With optB88-vdW//rev-vdW-DF2, we obtain for the reaction Al(N(CH3)2)2* → Al(N(CH3)2)* + N(CH3)2* on Al/Cu-terminated θ-CuAl2(101) (remark: this method puts whole depositions too far uphill) a reaction energy E_rxn, non-interacting separate adsorbates of -0.08 eV.
Calculations on the formation of GeH2(GeH3)(ONH2) and H2 from NH2OH and GeH3(GeH3) in aqueous solution (un-ionized molecules at 1 M in pure water, without explicit solvation) with PBE0-D3(BJ)/SMD//B3LYP-D4 (remark: checked against only a few measurements) yield a free-energy change ΔG from reactants to products at 25 °C of 17.2 kJ mol⁻¹.
With PBE0-D3(BJ) on r²SCAN+rVV10 geometries, we obtain for one triplet O2 molecule in amorphous Y2O3 (remark: not checked against measurements; a learned potential made the glass; the search can miss sites where the gas takes an electron or reacts; for the intact gas, which may also react with the glass; may be too low, as a cell with no path isn't counted; in some cells the gas reacts beyond the saddle, or the gas is partly an ion, which semilocal DFT favours, or some of the gas's spin passes to the glass, or a lower path may be missing, or counted from a lower form of the glass, or the top is approximate, as no saddle converged, or one of the path's saddles is unconfirmed, so the barrier may be too low, or the barrier is only a lower bound for its path) an activation energy for diffusion, from the most stable site to the top of the easiest path through the glass (median of 3 cells) of 2.20 eV.
Calculations on gaseous [InH3]2 (name: indium trihydride dimer) with G0W0@ωB97X-D3(BJ)//ωB97X-D3(BJ) (remark: not checked against measurements) yield an ionisation energy of occupied level 2, counted from the highest, degenerate levels grouped of 11.0 eV, an ionisation energy of occupied level 3, counted from the highest, degenerate levels grouped of 11.2 eV, an ionisation energy of occupied level 4, counted from the highest, degenerate levels grouped of 11.3 eV, an ionisation energy of occupied level 5, counted from the highest, degenerate levels grouped of 13.6 eV, an ionisation energy of occupied level 6, counted from the highest, degenerate levels grouped of 16.6 eV and an ionisation energy of occupied level 7, counted from the highest, degenerate levels grouped of 24.5 eV.